{"formula": "gaseous RhO(hfac)(CO)", "case": "hfac: hexafluoroacetylacetonate", "xc": "PW6B95-D3(BJ)//ωB97X-D3(BJ)", "remark": "the singlet is spin-contaminated, so the true gap may be twice this", "singlet–triplet gap (ES − ET) [kJ mol⁻¹]": 31.8}
{"formula": "gaseous Rh(GeH2Cl)Cl2", "xc": "r²SCAN-D4//ωB97X-D3(BJ)", "singlet–triplet gap (ES − ET) [kJ mol⁻¹]": 17.5}